{"compound": "RbCl₂F", "space_group": "Cm", "method": "PET-MAD-S 1.6 (machine-learned potential)", "remark": "without LO-TO splitting", "highest-frequency Γ mode without LO–TO splitting [1/cm]": 365}
{"compound": "Mo₃N₂", "space_group": "R3̄c", "method": "DFT (PBEsol)", "remark": "without LO-TO splitting", "highest-frequency Γ mode without LO–TO splitting [1/cm]": 625}
{"compound": "LaZnPS", "space_group": "R3̄m", "method": "MACE-MPA-0 (machine-learned potential)", "remark": "without LO-TO splitting", "highest-frequency Γ mode without LO–TO splitting [1/cm]": 296}
{"compound": "MgV₂Ir₃", "space_group": "P4/mmm", "method": "DFT (PBEsol)", "remark": "without LO-TO splitting", "highest-frequency Γ mode without LO–TO splitting [1/cm]": 308}